clean wurtzite ZnO(10-10), ordered monolayer of the phosphonic acid C11H25O4P (R-PO(OH)2 → RPO3H* + H*, R = 11-hydroxyundecyl, H* on a surface anion) by optB88-vdW on rev-vdW-DF2 geometries (remark: not checked against measurements; a small difference, which magnifies errors; at one density or more, protons moved, so the layer isn't quite the equation's product) → reaction energy per additional molecule as coverage goes from 2.39 to 2.98 nm⁻² (negative if favourable) -4.6 eV
Al3 In1 P4 [P-43m, no. 215], substitutional gallium on the indium site, atomically ordered alloy by DD-RSH-CAM → nearest-neighbor Ga-P distance (charge state 0) 2.39 Å, gallium displacement from the lattice site in the 0 charge state 0.00 Å
alpha-aluminium oxide [R-3c, no. 167], substitutional nitrogen on the oxygen site adjacent to substitutional zirconium on the aluminum site, lowest-energy structure taken separately for each charge by hybrid DFT (HSE06) (remark: not checked against measurements) → ΔEf (q = 0) at a hydrostatic volume change ΔV/V0 = -1.5% 298 meV, ΔEf (q = 0) at a hydrostatic volume change ΔV/V0 = +1.5% -289 meV, strain-induced shift in formation energy under -2% in-plane biaxial strain on (001), charge state q = 0 709 meV, strain-induced shift in formation energy under +2% in-plane biaxial strain on (001), charge state q = 0 -658 meV, strain-induced shift in formation energy for the lowest-energy defect orientation, uniaxial stress along [100], -1% strain, q = 0 114 meV, strain-induced shift in formation energy for the lowest-energy defect orientation, uniaxial stress along [100], +1% strain, q = 0 -124 meV
bare Ni(111) surface, O atom (in ClMoO2; bonded to Mo, and to 2 Ni of the surface) of reacted MoO2Cl2 (split into ClMoO2 (on Ni) and Cl (on Ni)), surface concentration Γ = 1.20 nm⁻² by r2SCAN ΔSCF on r2SCAN+rVV10 geometries (remark: not checked against measurements; other products may be lower) → BE(O 1s) + Φ(adsorbate-free surface) − BE(O 1s, O bonded to Mo in MoO2Cl2 gas) -3.20 eV, O 1s BE shift, initial-state part (adsorbate-free surface WF added, reference: O bonded to Mo in gas-phase MoO2Cl2) -0.15 eV, O 1s BE shift due to final-state effects, referenced to O bound to Mo in MoO2Cl2 vapor (WF of the adsorbate-free surface added to the BE) -3.05 eV
an antiparallel bilayer of MgBr2 on GaSe in AbbA CbA stacking, sites lettered from the bottom, anions in capitals, strained to a common lattice by HSE06-D3(BJ) on r2SCAN+rVV10 geometries (remark: not checked against measurements) → potential step (top vacuum minus bottom vacuum) 99.9 mV
atomic hydrogen occupying a subsurface interstice of the stepped Rh(211) facet, adsorbate density 9.9 H nm⁻² (7/cell), lowest-energy position of the weakest-bound atom for depths from 2.15 to 4.3 Å, remaining adsorbates on the surface by rev-vdW-DF2 → lowest of the three vibrational frequencies of H (host atoms fixed) 570 cm^-1, ν_mid(H) (middle of 3 modes, fixed host) 585 cm^-1, highest of the three vibrational frequencies of H (host atoms fixed) 642 cm^-1
hydroxylated monoclinic HfO2(-111), with 2.3 terminal OH and 2.3 bridging OH per nm², band of the symmetric Mo-O stretch of O bonded to Hf and Mo (one mode per cell) at the reacting site after the step O-H* + MoO2Cl2 → O-MoO2Cl* + HCl, 1.3 nm² cell by rev-vdW-DF2 (remark: the product may have lower forms) → average length of the bonds undergoing the stretching vibration 1.770 Å
amorphous Ru50Ti50 with one added Ti atom, inserted into the largest voids, then relaxed, average over sites by PBEsol on r2SCAN geometries (remark: the same calculation in r2SCAN missed its lab check; a learned potential made the glass; single hops understate the barrier to diffusion) → lowest single-hop migration barrier 1.41 eV
NbAl3 [I4/mmm], Y migration by the vacancy mechanism, on Al's site, paired with a vacancy of Al by PBEsol on r2SCAN geometries (remark: the same calculation in r2SCAN missed its lab check) → activation energy of diffusion at a fixed vacancy concentration 1.37 eV
gaseous ZnCl(NEtMe), name: chloro(ethylmethylamido)zinc by G0W0@ωB97X-D3(BJ)//ωB97X-D3(BJ) (remark: not checked against measurements) → negative of the energy of occupied level 14 relative to vacuum, counted from the highest, degenerate levels grouped 17.7 eV, negative of the energy of occupied level 15 relative to vacuum, counted from the highest, degenerate levels grouped 19.9 eV, negative of the energy of occupied level 16 relative to vacuum, counted from the highest, degenerate levels grouped 21.6 eV, negative of the energy of occupied level 17 relative to vacuum, counted from the highest, degenerate levels grouped 24.3 eV, negative of the energy of occupied level 18 relative to vacuum, counted from the highest, degenerate levels grouped 24.3 eV, negative of the energy of occupied level 19 relative to vacuum, counted from the highest, degenerate levels grouped 27.4 eV
α-quartz SiO2(0001), geminal silanol density 9.7 nm⁻², loaded with 2.8 nm⁻² HF, one impact of a neutral 25 eV Ar atom, incident along the normal, on a line that passes 1.49 Å from H 2.4 Å above the top and 1.65 Å from O 1.6 Å above the top, slab at 0 K, depths below the host's highest atom, negative above it by r2SCAN molecular dynamics (remark: one trajectory, not a mean) → instantaneous penetration depth of the projectile at 1.2 fs -4.97 Å, instantaneous penetration depth of the projectile at 7.1 fs -4.32 Å, instantaneous penetration depth of the projectile at 13 fs -3.67 Å, instantaneous penetration depth of the projectile at 18.9 fs -3.03 Å, instantaneous penetration depth of the projectile at 25 fs -2.40 Å, instantaneous penetration depth of the projectile at 31.5 fs -1.79 Å
V2N [P-31m], F trapped at a vacancy of V, F next to 3 V and 1 N by PBEsol on rescaled r2SCAN geometries (remark: not checked against measurements) → binding energy of interstitial fluorine to the vacancy excluding ZPE (positive for attraction) 2.15 eV, zero-point-corrected vacancy binding energy E_bind of interstitial F (ZPE from r2SCAN, positive when binding is favorable) 2.15 eV
titanium monocarbide [Fm-3m, no. 225], substitutional iron on the titanium site, chemical-potential range limited by precipitation of the pure elements or by vacancies forming spontaneously, without other compounds as competing phases by DFT (r2SCAN) (remark: not checked against measurements) → defect formation energy of dissolved Fe, Ti-rich chemical potentials, bulk Fe reference 2.59 eV, defect formation energy of dissolved Fe, C-rich chemical potentials, bulk Fe reference 1.79 eV
transition state of the gas-phase ligand exchange SiH(N(CH3)2)3 + Al(CH3)3 → SiH(CH3)(N(CH3)2)2 + Al(N(CH3)2)(CH3)2, on the singlet surface by ωB97X-D3(BJ) → Si-N distance (breaking bond) 2.22 Å, MBO(Si–N) for the breaking bond 0.46, Al-C distance (breaking bond) 2.42 Å, MBO(Al–C) for the breaking bond 0.23, r(Si–C) for the bond being formed 1.95 Å, MBO of the forming Si–C bond 0.97
originally adsorbate-free (111) facet of bixbyite Y2O3 after an uptake of 1.5 HBr per nm², 1.94 nm² slab cell by r2SCAN+rVV10 (remark: from a provisional projection) → mean ICOHP in the starting surface of the yttrium–oxygen back bonds that remain intact, surface Y subsequently bonded to 1 added Br -4.04 eV, ⟨ICOHP⟩ of intact Y–O backbonds, after modification, surface Y with 1 added Br -3.73 eV
zirconium orthosilicate [I41/amd, no. 141], substitutional nitrogen on the oxygen site by hybrid DFT (HSE06) (remark: not checked against measurements) → PL FWHM (300 K, electron capture, initial charge 0) 0.78 eV
reaction Ni(iPr-dad)2* → Ni(iPr-dad)* + iPr-dad* on Ni/Si-terminated NiSi(111) precovered with 2.6 H per nm², 1.54 nm² cell, iPr-dad: 1,4-diisopropyl-1,4-diazabutadiene by harmonic transition-state theory on optB88-vdW//rev-vdW-DF2 (remark: the same calculation in rev-vdW-DF2 missed its lab check on clean surfaces' barriers; the layer rearranges into a higher form than its reference, and a lower one may exist; any barrier to entering the layer is left out; DFT didn't follow the whole path; the saddle is mainly another motion than the bond's breaking; may be too fast, as any rise to the separated fragments isn't counted) → log10(reaction probability per collision from the gas) at 300 °C, site blocking by the layer ignored -2.7
bare Al(111) surface, reaction TiCl4 → TiCl3* + Cl* (dissociative adsorption), in-plane supercell area 1.10 nm² by rev-vdW-DF2//r2SCAN+rVV10 (remark: r2SCAN+rVV10 missed its lab check on barriers; a structure isn't fully relaxed) → ΔE‡ (from the adsorbed state) 0.18 eV, energy of the transition state above the separated reactants -1.00 eV, ΔE‡_rev 0.04 eV, overall reaction barrier, maximum energy rise from any state to a subsequent state 0.18 eV
8-formula-unit SrTiO3 perovskite supercell with 4 Ba substituted for Sr, one quasi-random cell, (110) film clamped to the lattice of SrRuO3, space group Ama2, pseudocubic axes a ≤ b by r2SCAN+rVV10 (remark: not checked against measurements; functionals give different space groups; for one orientation of the dopants) → a-axis lattice constant 3.944 Å, b 3.944 Å, c-axis length 3.910 Å, volume per formula unit 60.82 Å³, average bond angle at anions shared by neighboring octahedra 174.7 degrees, maximum absolute deviation of the lattice angles α, β, γ from 90° 1.0 degrees
amorphous In-Ga oxide (In:Ga = 3:1), Ga atom (bonded to 4 O at 1.80 to 1.88 Å), defect-free, quenched sample 7 by r2SCAN with semicore states (remark: such values missed their lab check; a learned potential made the glass) → C_Q(⁷¹Ga) 19.4 MHz
Mn-decorated Σ3(112)/[1-10] STGB in fcc-Ir, substituted for Ir, areal solute concentration 2.76 atoms/nm² by LDA + Landauer transport (remark: the same calculation in r2SCAN missed its lab check on pure metals' clean boundaries; what a magnetic solute adds depends strongly on the functional; may not be converged) → RA of the spin-up channel alone 1.18 fΩ m², spin-down channel area-specific resistance 1.35 fΩ m²
electron-induced fragmentation of GeH3(hmds) vapor into GeH3 + hmds⁺ (rearranged) + 2 e⁻, hmds: bis(trimethylsilyl)amido by ωB97M-V//ωB97X-D3(BJ) (remark: not checked against measurements) → Eth (thermochemical, 0 K) 9.34 eV
zinc-blende gallium(III) arsenide [F-43m, no. 216], substitutional silicon on the arsenic site adjacent to substitutional silicon on the gallium site, q = 0 by DFT (r2SCAN) (remark: such values missed their lab check, which had only other elements; one k-point can split like atoms by about 0.3 eV) → Ga 2p binding-energy shift from the defect-free crystal in the initial-state approximation (average of 3 atoms 3.0 Å from the defect center) -0.38 eV, Ga 2p binding-energy shift from the defect-free crystal in the initial-state approximation (average of 6 atoms 4.2 Å from the defect center) 0.09 eV, ΔEB(Ga 2p) w.r.t. perfect bulk (initial-state approx., 1 atom, 5.0 Å from defect center) 0.11 eV, ΔEB(Ga 2p) w.r.t. perfect bulk (initial-state approx., 1 atom, 5.1 Å from defect center) 0.11 eV
vacancy–hydrogen complex with two H in one V_O in low-density amorphous InGaZnO4 (4.75 g/cm³), Fermi level at the CB minimum, reservoirs ½O2 and ½H2 by DD-PBE0 (remark: a learned potential made the glass; not checked against measurements) → σ(E_f) over sites, q = 0 0.47 eV
non-crystalline In–Ga–Zn oxide with [In]:[Ga]:[Zn] = 3:2:1, In atom (bonded to 6 O; 2.25 Å from the defect) at an O vacancy (charge +2; the missing O was bonded to 2 In, 1 Ga and 1 Zn; nearest metals In at 2.3 Å, In at 2.3 Å, Ga at 2.3 Å, Zn at 2.4 Å and Ga at 3.6 Å) by HSE06 on r2SCAN geometries (remark: such values missed their lab check, which had only other elements; a learned potential made the glass; includes a lasting rearrangement of the glass) → ¹¹⁵In nuclear quadrupole coupling constant (C_Q) 118 MHz
SiHCl3 adsorbed on Si-terminated CoSi2(111) precovered with 2.7 Me-amd per nm², 1.49 nm² cell, Me-amd: N,N'-dimethylacetamidinate by optB88-vdW//rev-vdW-DF2 (remark: the same calculation in rev-vdW-DF2 missed its lab check on clean surfaces; the layer has a lower arrangement that the search missed; the clean surface's cell may differ in width) → adsorption energy difference from the bare surface (positive if weaker) -0.09 eV
diamond (carbon), substitutional selenium, charge -1, spin 1/2, about Cs symmetry, nucleus: C with 4 C at 1.52 to 1.56 Å, 2.54 Å from the atom with the most spin by hybrid DFT (HSE06) (remark: this charge is never the stable one; probably depends on the cell's size) → A_iso(¹³C) 38.2 MHz, ¹³C anisotropic hyperfine parameter b (A∥ = a + 2b) 0.60 MHz, spin-up minus spin-down electron count in the atom's Voronoi cell 0.013 electrons, Ns↑ − Ns↓ in the atom's PAW sphere 0.005 electrons, l = 1 component of the spin population in the atom's PAW sphere -0.002 electrons
bare Ge(001)-2×1, band of the twist of SiH2 bonded to C and Ge (mixed with the rock of CH3 bonded to Si; one mode per cell) at the reacting site after the step SiH3CH3(g) → SiH2CH3* + H* (at the two atoms of one dimer (bare Ge and bare Ge)), 2.6 nm² per periodic cell by rev-vdW-DF2 (remark: the product may have lower forms) → ω_harm 576 cm^-1
amorphous Al2O3 capacitor with W(110) electrodes and 6.2 excess O atoms per nm², Al atom (bonded to 5 O at 1.81 to 1.95 Å; bonded to the added O; 3.0 Å into the amorphous Al2O3 from the electrode's outer plane) at interstitial O (1.3 Å outside the electrode's outer plane) in a stack by r2SCAN ΔSCF (remark: atoms' shifts narrowly missed their lab check; one small model of the interface; the stack has a lower, rebuilt form; the shift's zero is unsure by a few tenths of an eV; the frozen core made Al's shifts 12% off in test molecules) → Al 2p XPS chemical shift from the mean binding energy 3–5.5 Å from the metal electrode in defect-free amorphous Al2O3 -0.02 eV
a-GaZnO (Ga:Zn = 1:2), O atom (bonded to 1 Ga and 2 Zn; 3.54 Å from the defect) at interstitial H (charge -1; as a hydroxyl; nearest metals Zn at 2.5 Å, Ga at 2.5 Å, Zn at 2.6 Å, Ga at 2.7 Å and Zn at 2.8 Å) by DFT (r2SCAN) (remark: not checked against measurements; a learned potential made the glass; it may ionize in a larger cell; metals trap two of the electrons, and in HSE06 such forms are almost never as stable as charge +1; without the cell's charged background, about 0.2 eV higher per unit of positive charge; with the core hole its sign may differ) → initial-state oxygen 1s core-electron binding energy minus its mean value in the film without defects -0.49 eV, initial-state ΔBE(O 1s) vs. the same atom without the defect -0.05 eV
the gas-phase protolysis Al(N(CH3)2)3 + N2H4 → Al(N(CH3)2)2(NH2NH) + HN(CH3)2 by transition-state theory with Eckart tunneling on ωB97M-V//ωB97X-D3(BJ) (remark: this method missed its lab check on rates; a lower saddle may exist; overstated, as the saddle lies below the reactants) → log10 P_rxn (per collision, T = 100 °C, high-pressure limit) -2.1, log10 P_rxn (per collision, T = 200 °C, high-pressure limit) -2.7, log10 P_rxn (per collision, T = 300 °C, high-pressure limit) -3.0, log10 P_rxn (per collision, T = 400 °C, high-pressure limit) -3.3
an O vacancy with added N near the interface of amorphous Al2O3 on amorphous InGaZnO4, 6.6 Å into the amorphous InGaZnO4 from interface 2 by hybrid DFT (HSE06) (remark: one site in one model; a metastable level; the glass itself may hold the carrier; the defect moves or rebonds away from this site; includes a wider rearrangement of the stack; an unsure charge correction; its depth differs with its charge; this method missed its lab check) → (+3/+2) charge transition level above the VBM of amorphous InGaZnO4 2.27 eV